Formula; Symmetry; System; Theory; Remark; Isotropic component of the ¹⁷⁷Hf hyperfine tensor [MHz]; Axial part (A∥ − A_iso)/2 of the ¹⁷⁷Hf hyperfine tensor [MHz]
monoclinic HfO2; P21/c; F on O's site next to interstitial F, charge -1, spin 1/2, on the O site with 3 Hf at a mean 2.08 Å, about C1 symmetry, nucleus: Hf with 6 O at 2.12 to 2.23 Å and 2 F at 2.30 to 2.65 Å, with the most spin; r²SCAN on HSE06 geometries; "hardly checked against measurements for such a metal; the orbital term is left out, and may be large; the isotropic part lacks core polarization"; -18.4; 5.03
HfZrO4; Pc; Fe on Hf's site, polar orthorhombic phase, Hf and Zr in alternate (001) planes, charge +2, spin 2, about C1 symmetry, nucleus: Hf with 7 O at 2.10 to 2.23 Å, 3.7 Å from the atom with the most spin; r²SCAN on HSE06 geometries; "hardly checked against measurements for such a metal; a lower, rearranged state exists; the ground state is unsure; the isotropic part lacks core polarization"; -3.23; -0.07